DFT results

solid Cr(C6H5Cl)(CO)3 (C6H5Cl has SMILES Clc1ccccc1), molecular crystal, space group P212121, 4 formula units per primitive cell by rev-vdW-DF2 → ⟨Cr–C⟩ 2.089 angstrom, closest intermolecular O···H contact 2.33 angstrom, shortest C···C contact between neighboring molecules 3.35 angstrom, closest intermolecular O···C contact 3.15 angstrom, closest intermolecular Cr···C contact 4.01 angstrom